r2SCAN meta-GGA gives Cu₂GaAlO₄ in P3̄m1 an average atomic basin volume of copper from Bader analysis of 13.7 Å³, an average atomic basin volume of gallium from Bader analysis of 6.7 Å³, an average atomic basin volume of aluminum from Bader analysis of 3.3 Å³ and an average atomic basin volume of oxygen from Bader analysis of 11.5 Å³.

r2SCAN meta-GGA predicts that RbMnO₄ in Pnma has an average atomic basin volume of rubidium from Bader analysis of 24.9 Å³, an average atomic basin volume of manganese from Bader analysis of 7.1 Å³ and an average atomic basin volume of oxygen from Bader analysis of 17.6 Å³.

r²SCAN+rVV10 gives K₃Ag₂Cl₆ in I4/mmm an average atomic basin volume of potassium from Bader analysis of 22.2 Å³, an average atomic basin volume of silver from Bader analysis of 19.5 Å³ and an average atomic basin volume of chlorine from Bader analysis of 32.6 Å³.

r2SCAN meta-GGA gives orthorhombic MnP an average atomic basin volume of manganese from Bader analysis of 9.5 Å³ and an average atomic basin volume of phosphorus from Bader analysis of 15.1 Å³.

r2SCAN meta-GGA gives Sc₆RhSb₂ in P6̄2m an average atomic basin volume of scandium from Bader analysis of 13.8 Å³, an average atomic basin volume of rhodium from Bader analysis of 39.0 Å³ and an average atomic basin volume of antimony from Bader analysis of 39.7 Å³.

r2SCAN meta-GGA gives gamma-Ni₃₁Si₁₂ an average atomic basin volume of nickel from Bader analysis of 10.8 Å³ and an average atomic basin volume of silicon from Bader analysis of 10.4 Å³.

r2SCAN meta-GGA gives Sr2Al in I4/mmm an average atomic basin volume of strontium from Bader analysis of 28.8 Å³ and an average atomic basin volume of aluminum from Bader analysis of 59.2 Å³.

r2SCAN meta-GGA predicts that Nb2CoPt9 in P4/mmm has an average atomic basin volume of niobium from Bader analysis of 11.5 Å³, an average atomic basin volume of cobalt from Bader analysis of 10.4 Å³ and an average atomic basin volume of platinum from Bader analysis of 16.7 Å³.

r2SCAN meta-GGA predicts that Zr₂Se in C2/m has an average atomic basin volume of zirconium from Bader analysis of 19.5 Å³ and an average atomic basin volume of selenium from Bader analysis of 29.6 Å³.

r²SCAN+rVV10 predicts that K₂PdP₂S₆ in Pnma has an average atomic basin volume of potassium from Bader analysis of 22.2 Å³, an average atomic basin volume of palladium from Bader analysis of 19.7 Å³, an average atomic basin volume of phosphorus from Bader analysis of 10.6 Å³ and an average atomic basin volume of sulfur from Bader analysis of 31.2 Å³.

r2SCAN meta-GGA predicts that NaEuBO₃ in C2/m has an average atomic basin volume of sodium from Bader analysis of 7.4 Å³, an average atomic basin volume of europium from Bader analysis of 18.1 Å³, an average atomic basin volume of boron from Bader analysis of 1.7 Å³ and an average atomic basin volume of oxygen from Bader analysis of 15.1 Å³.

r²SCAN+U gives MnAsO4 in Cmmm an average atomic basin volume of manganese from Bader analysis of 7.8 Å³, an average atomic basin volume of arsenic from Bader analysis of 6.0 Å³ and an average atomic basin volume of oxygen from Bader analysis of 11.7 Å³.

r2SCAN meta-GGA gives Mn₃SnN antiperovskite an average atomic basin volume of manganese from Bader analysis of 11.6 Å³, an average atomic basin volume of tin from Bader analysis of 22.9 Å³ and an average atomic basin volume of nitrogen from Bader analysis of 10.4 Å³.

r2SCAN meta-GGA predicts that V₂Ni₆Pd in C2/m has an average atomic basin volume of vanadium from Bader analysis of 9.2 Å³, an average atomic basin volume of nickel from Bader analysis of 11.4 Å³ and an average atomic basin volume of palladium from Bader analysis of 15.2 Å³.

r2SCAN meta-GGA gives Ca₂Ir₃Al in R3̄m an average atomic basin volume of calcium from Bader analysis of 12.3 Å³, an average atomic basin volume of iridium from Bader analysis of 25.1 Å³ and an average atomic basin volume of aluminum from Bader analysis of 6.9 Å³.

r2SCAN meta-GGA gives SrNbNiAs₂ in I4̄m2 an average atomic basin volume of strontium from Bader analysis of 19.6 Å³, an average atomic basin volume of niobium from Bader analysis of 15.6 Å³, an average atomic basin volume of nickel from Bader analysis of 15.0 Å³ and an average atomic basin volume of arsenic from Bader analysis of 27.0 Å³.

r2SCAN meta-GGA predicts that HfVCo₄ in F4̄3m has an average atomic basin volume of hafnium from Bader analysis of 13.2 Å³, an average atomic basin volume of vanadium from Bader analysis of 11.7 Å³ and an average atomic basin volume of cobalt from Bader analysis of 13.1 Å³.

r2SCAN meta-GGA predicts that TiRhPt₄ in C2/m has an average atomic basin volume of titanium from Bader analysis of 8.8 Å³, an average atomic basin volume of rhodium from Bader analysis of 14.2 Å³ and an average atomic basin volume of platinum from Bader analysis of 16.6 Å³.

r2SCAN meta-GGA predicts that Y₂AgBiO₆ in R3 has an average atomic basin volume of silver from Bader analysis of 19.8 Å³, an average atomic basin volume of yttrium from Bader analysis of 12.9 Å³, an average atomic basin volume of bismuth from Bader analysis of 13.2 Å³ and an average atomic basin volume of oxygen from Bader analysis of 14.9 Å³.

r2SCAN meta-GGA predicts that Y2AuIn in P4/mmm has an average atomic basin volume of yttrium from Bader analysis of 16.9 Å³, an average atomic basin volume of gold from Bader analysis of 31.4 Å³ and an average atomic basin volume of indium from Bader analysis of 34.3 Å³.

r2SCAN meta-GGA gives Y3Ir2Zn9 in Immm an average atomic basin volume of yttrium from Bader analysis of 15.5 Å³, an average atomic basin volume of iridium from Bader analysis of 23.2 Å³ and an average atomic basin volume of zinc from Bader analysis of 16.4 Å³.

r²SCAN+rVV10 predicts that RhIrBi₆ in P1̄ has an average atomic basin volume of rhodium from Bader analysis of 20.6 Å³, an average atomic basin volume of iridium from Bader analysis of 23.5 Å³ and an average atomic basin volume of bismuth from Bader analysis of 28.7 Å³.

r²SCAN+U predicts that SnMoF₆ in C2/m has an average atomic basin volume of tin from Bader analysis of 20.6 Å³, an average atomic basin volume of molybdenum from Bader analysis of 10.6 Å³ and an average atomic basin volume of fluorine from Bader analysis of 17.0 Å³.

r²SCAN+U predicts that Rb₃Ag₂NpBr₉ in P3̄m1 has an average atomic basin volume of rubidium from Bader analysis of 32.8 Å³, an average atomic basin volume of silver from Bader analysis of 19.5 Å³, an average atomic basin volume of neptunium from Bader analysis of 19.6 Å³ and an average atomic basin volume of bromine from Bader analysis of 40.6 Å³.

r2SCAN meta-GGA predicts that CaYPd5Si2 in P4/mmm has an average atomic basin volume of calcium from Bader analysis of 11.7 Å³, an average atomic basin volume of yttrium from Bader analysis of 14.7 Å³, an average atomic basin volume of palladium from Bader analysis of 19.7 Å³ and an average atomic basin volume of silicon from Bader analysis of 14.3 Å³.

r²SCAN+rVV10 predicts that SrBiAuSe₃ in P2₁/m has an average atomic basin volume of strontium from Bader analysis of 18.7 Å³, an average atomic basin volume of bismuth from Bader analysis of 23.1 Å³, an average atomic basin volume of gold from Bader analysis of 23.6 Å³ and an average atomic basin volume of selenium from Bader analysis of 30.1 Å³.

r2SCAN meta-GGA predicts that CeMnAl2 in Cmcm has an average atomic basin volume of cerium from Bader analysis of 21.1 Å³, an average atomic basin volume of manganese from Bader analysis of 20.2 Å³ and an average atomic basin volume of aluminum from Bader analysis of 15.7 Å³.

r2SCAN meta-GGA predicts that YZrAl₂ in Pmmm has an average atomic basin volume of yttrium from Bader analysis of 17.6 Å³, an average atomic basin volume of zirconium from Bader analysis of 18.3 Å³ and an average atomic basin volume of aluminum from Bader analysis of 24.5 Å³.

r²SCAN+rVV10 gives PoSe in P1 an average atomic basin volume of polonium from Bader analysis of 33.2 Å³ and an average atomic basin volume of selenium from Bader analysis of 28.8 Å³.

r2SCAN meta-GGA gives BaNiHfS₃ in Cmcm an average atomic basin volume of barium from Bader analysis of 24.6 Å³, an average atomic basin volume of nickel from Bader analysis of 12.4 Å³, an average atomic basin volume of hafnium from Bader analysis of 12.5 Å³ and an average atomic basin volume of sulfur from Bader analysis of 24.3 Å³.

r²SCAN+rVV10 gives AgBi₂TeS₃ in R3̄m an average atomic basin volume of silver from Bader analysis of 21.9 Å³, an average atomic basin volume of bismuth from Bader analysis of 22.5 Å³, an average atomic basin volume of tellurium from Bader analysis of 40.1 Å³ and an average atomic basin volume of sulfur from Bader analysis of 27.9 Å³.

r2SCAN meta-GGA gives ZnCo₄Se₈ in F4̄3m an average atomic basin volume of zinc from Bader analysis of 14.7 Å³, an average atomic basin volume of cobalt from Bader analysis of 10.3 Å³ and an average atomic basin volume of selenium from Bader analysis of 24.2 Å³.